Simulation summary

iron monosilicide [No. 221] by DFT-r2SCAN -> mean atomic volume 10.2 Å³/atom
In₄Pt₄Cd₃Mg [No. 215] by DFT-r2SCAN -> mass density 10.27 g/cm^3, average nearest-neighbour interatomic distance 2.748 Å, lattice constant a 6.374 Å, average distance from Mg to its 4 nearest neighbors 2.722 Å, average distance from Cd to its 4 nearest neighbors 2.773 Å
MoPd4 [I4/m], +1% biaxial strain in the (001) plane by DFT-PBEsol -> min. optical phonon freq. at Γ (imag. as negative) 146.9 cm^-1
matlockite-type BaFCl [No. 129], shear strain of +2.4% between the [001] and [110] directions by DFT-HSE06 -> theoretical band-gap energy 6.80 eV
CuPtMo [No. 187] by PET-OMAD-S (machine-learned potential) -> Voigt–Reuss–Hill shear modulus 92.31 GPa, isotropic Young's modulus in the Voigt–Reuss–Hill (VRH) scheme 246.1 GPa, elastic stiffness constant C11 398.1 GPa, elastic stiffness constant C12 214.5 GPa, elastic stiffness constant C13 117.5 GPa, elastic stiffness constant C33 516.0 GPa
Ni2AuCu3 [P4/mmm] by DFT-HSE06 -> D(E) averaged from about 0.2 eV below to about 0.2 eV above E_F 0.243 states/eV per atom
RuGe [Pnma], on the lattice of NiGe by DFT-r2SCAN -> D(E) averaged from about 0.4 eV below to about 0.4 eV above E_F 0.757 states/eV per atom, largest normal-mode wavenumber at the simulation cell's Brillouin-zone center 331.1 cm^-1
aluminum monotelluride [No. 160], pressure: 8 GPa by rev-vdW-DF2 (remark: without LO-TO splitting) -> highest Γ-point phonon frequency 484 cm^-1
Bi₂CaSrO₆ [No. 146], -0.75% (101̄0) biaxial strain by DFT-PBEsol -> strain energy E_s 0.704 meV atom⁻¹, ⟨σ_∥⟩ (tension positive) -1.003 GPa
Ga2AsBi [I-42d] by TPSS -> theoretical band-gap energy 0.00 eV
InB₄Sb₅ [No. 44] by DFT-PBEsol -> mean atomic volume 20.4 Å³/atom
LiY₂Mg [No. 99] by PET-OMat-S (machine-learned potential) -> mean atomic volume 26.8 Å³/atom